Calculated properties

dimerized Si(100) slab (2×1 reconstruction, one terminal H per dimer atom), band of the Si-H stretch of SiH bonded to three Si (one mode per cell) at the reacting site after the step Si-H* + MoO2Cl2 → Si-MoO2Cl* + HCl, cell area 1.2 nm² by GGA-PBEsol (remark: not checked against measurements; the product may have lower forms) -> infrared intensity (per cell, field normal to the surface) 2.8 km/mol
a-SiO₂ surface at a coverage of 4.1 OH/nm², band of the skeletal bend at N bonded to two C and Hf (mixed with the skeletal bend at Hf bonded to five C, two N and O; one mode per cell) at the reacting site before the step O-H* + O-Hf(C5H5)(NMe2)2* → (O)2Hf(C5H5)(NMe2)* + HNMe2 (earlier: HfCp(NMe2)3 binds at O-H and loses NMe2 as HNMe2), cell area 1.5 nm² by r2SCAN+rVV10 (remark: not checked against measurements; one small patch, and a learned potential made the glass; less sure, as it couples to atoms that were held) -> infrared intensity (per cell, field normal to the surface) 2.4 km/mol